Computed values

When the (100) facet of Co2Ga2Y [P4/nmm] (6.0 Å thin film) is calculated with r2SCAN (remark: doubtful: it includes the strain energy of another functional's geometry), the surface energy is 1.7 J/m².
When a sheet of SV2 [P4/nmm] (1L) is calculated with r²SCAN+D3(BJ), the work function is 4.3 eV.
We ran PBEsol on BiGaO3 [Cm] and found that its mean electron mass is 0.37 electron masses.
We ran HISS+SOC on HfSSe [Cm] and found that its calculated band gap is 1.6 eV.
We ran BEEF-vdW on AlB2Mg2Rh5 [P4/mbm] and found that its density of states within about 0.4 eV of the Fermi level is 0.279 states/eV per atom.
When the (110) facet of Mg4Zn5Zr [P4/mmm] (4.5 Å thin film) is calculated with PBEsol, the calculated band gap is 0.0 eV.
We ran vdW-DF2 on O4TiV [Pmma] and found that its density of states within about 0.4 eV of the Fermi level is 0.402 states/eV per atom, its spin polarisation near the Fermi level is 82.93 % and its largest spin moment on one atom is 0.961 μB.
We ran HSE06 on Y_{Sc} in a sheet of Sc2Se3 (on 1 of 14 sublattice sites) and found that its ionization potential is 7.0 eV.
When Y3Co2Zn [P4/mmm] is calculated with PBEsol+DMFT, the largest lasting moment of a d shell in the paramagnet is 0.421 μB, the largest instantaneous moment of a d shell is 1.497 μB and the mass enhancement of the quasiparticles is 1.703.
When Cs2Pt2NiSe4 [Fmmm] is calculated with r2SCAN, the lattice constant a is 6.731 Å, the lattice constant b is 10.76 Å and the lattice constant c is 14.53 Å.
We ran PBEsol+D3(BJ) on Sb_{As} in AlAsO4 [P21] (on 1 of 8 sublattice sites) and found that its calculated widest gap near the Fermi level is 3.962 eV and its calculated gap between filled and empty levels is 3.962 eV.
When Li_{Au} in AuCuSn [I4/mmm] (on 1 of 10 sublattice sites) is calculated with r2SCAN, the lattice constant a is 4.121 Å, the lattice constant c is 12.71 Å, the mean distance from the doped site to its 9 nearest neighbours is 2.754 Å and the change in volume per atom is -0.507 %.